formula; system; theory; remark; result
AlF* on Ir(100); 1.19 nm² surface supercell; rev-vdW-DF2; -; "work function Φ at 8.4 nm⁻² 5.67 eV; mean Bader charge per adsorbate at 8.4 per nm² 1.32 e; work function Φ at 10.1 nm⁻² 6.11 eV; mean Bader charge per adsorbate at 10.1 per nm² 1.34 e; work function Φ at 11.8 nm⁻² 5.62 eV; mean Bader charge per adsorbate at 11.8 per nm² 1.35 e"
amorphous indium gallium oxide with an atomic In:Ga ratio of 2:1; "In atom (neighbours O at 2.14, 2.17, 2.17, 2.22 and 2.38 Å; H at 1.89 Å; nearest metal Ga at 3.13 Å; 1.89 Å from the defect) at interstitial H (charge -1; as H on metal; nearest metals In at 1.9 Å, In at 2.3 Å, Ga at 3.0 Å, Ga at 3.1 Å and In at 3.2 Å)"; DFT (r2SCAN); "not checked against measurements; a learned potential made the glass; usually not the lowest form at this charge; without the cell's charged background, about 0.2 eV higher per unit of positive charge; with the core hole its sign may differ"; "initial-state contribution to the In 1s binding energy shift from the average over In atoms in the defect-free film -0.31 eV; initial-state In 1s core-level binding energy shift relative to the same atom in the defect-free structure -0.27 eV"
monoclinic Ga2O3; complex of a Hf dopant on a Ga site and a H interstitial defect, most stable geometry for each charge state; hybrid DFT (HSE06); "the pair may not be bound; not checked against measurements"; "thermodynamic transition level ε(+2/0) relative to the valence band maximum at a hydrostatic volumetric strain of -1.5% 3.857 eV; thermodynamic transition level ε(+2/0) relative to the valence band maximum at a hydrostatic volumetric strain of +1.5% 3.846 eV; defect level E(+2/0) − E_v, (001) biaxial strain of -2% 3.916 eV; defect level E(+2/0) − E_v, (001) biaxial strain of +2% 3.696 eV; ε(+2/0) − E_VBM under [100] uniaxial stress at -1% strain 3.868 eV; ε(+2/0) − E_VBM under [100] uniaxial stress at +1% strain 3.834 eV"
HF-covered Si(111)-(2×2) adatom–rest-atom reconstruction (2.0 HF per nm², starting from the bare surface); reaction HF(g) → HF(surface, split or whole), surface unit cell of 1.53 nm²; rev-vdW-DF2//r2SCAN+rVV10; "r2SCAN+rVV10 missed its lab check on metals; a rebuilt layer, which a real surface needn't reach"; "integral reaction energy at this coverage, averaged from zero coverage -2.90 eV; average ΔE of reaction over the coverage range from 0.7 per nm² to the present coverage -2.94 eV"
substitutional Y on the Ru site in amorphous Ru70Ta30; site-averaged; RPBE on r2SCAN geometries; "not checked against measurements; a learned potential made the glass; only 1 site gave a value; sites were chosen for an easy hop of the host's atom"; energy barrier for hopping into an adjacent Ru vacancy 0.35 eV
hydroxylated wurtzite ZnO(10-10), with 3.0 terminal OH, 3.0 bridging OH and 3.0 H2O per nm²; "C atom (in C2H3O2; bonded to 2 O and C) of reacted acetic acid (split into C2H3O2 (on Zn) and H (on O)), coverage 0.75 per nm²"; r2SCAN ΔSCF on r2SCAN+rVV10 geometries; "other products may be lower; less sure, as electrons probably drifted into a level that the hole pulls down"; C 1s binding energy (referenced to the vacuum level of the adsorbate-free surface, calibrated to one measured line) 293.22 eV
amorphous In-Ga-Zn oxide (In:Ga:Zn = 1:2:1); "Ga atom (bonded to 5 O; 2.56 Å from the defect) at interstitial H (charge +1; as a hydroxyl; nearest metals Zn at 2.3 Å, In at 2.4 Å, Ga at 2.6 Å, In at 2.6 Å and Ga at 2.8 Å)"; DFT (r2SCAN); "not checked against measurements; a learned potential made the glass; without the cell's charged background, about 0.2 eV higher per unit of positive charge; with the core hole its sign may differ"; "initial-state contribution to the Ga 1s binding energy shift from the average over Ga atoms in the defect-free film 0.22 eV; initial-state Ga 1s core-level binding energy shift relative to the same atom in the defect-free structure 0.13 eV"
gas-phase reaction Ti(CH3CH(CH3)O)4 + N2H4 → Ti(CH3CH(CH3)O)3(NH2NH) + CH3CH(CH3)OH; -; PW6B95-D3(BJ)//ωB97X-D3(BJ); "the same calculation in ωB97M-V missed its lab check on activation energies; the saddle lies below the separated products"; ΔH‡ (298 K, singlet path, vs. separated reactants) 35.9 kJ/mol